Mg-for-Mo substitution in a freestanding 2H-phase MoS$_{2}$ monolayer by r2SCAN+rVV10 (remark: a lower bound, as the guest's own compounds aren't counted; not checked against measurements) -> formation energy E$_{f}$ of the neutral defect in the Mo-rich limit, relative to hcp Mg 3.59 eV, formation energy E$_{f}$ of the neutral defect in the S-rich limit, relative to hcp Mg 0.81 eV